Calculated properties

According to transition-state theory on rev-vdW-DF2//r2SCAN+rVV10 (no better than guessing on published processes), the initial uptake of (1-ethyl-1,4-cyclohexadiene)(ethylbenzene)ruthenium with no inhibitor on pair of bare Ru(0001) and, as its reference, amorphous Al₂O₃ with 7.2 OH/nm² (precursor pressure of 10 Pa) (remark: this method missed its lab check on sticking probabilities; first steps on ideal surfaces, not a film's selectivity; one patch of a glass that a learned potential made; the limits are for a further step that takes 1 s or no time; the slab has a lower form; this approach missed its lab check on selectivity; uptake on Al2O3 may be too low; uptake on Ru(0001) may be too high) has a lower limit of the common logarithm of the Ru(0001)-to-Al₂O₃ uptake-rate ratio at 150 °C of 13.1, a lower limit of the common logarithm of the Ru(0001)-to-Al₂O₃ uptake-rate ratio at 250 °C of 11.8, a lower limit of the common logarithm of the Ru(0001)-to-Al₂O₃ uptake-rate ratio at 350 °C of 10.9, an upper end of the range of log10(rate on Ru(0001) / rate on Al₂O₃) for uptake at 150 °C of 20.0, an upper end of the range of log10(rate on Ru(0001) / rate on Al₂O₃) for uptake at 250 °C of 20.0 and an upper end of the range of log10(rate on Ru(0001) / rate on Al₂O₃) for uptake at 350 °C of 19.0.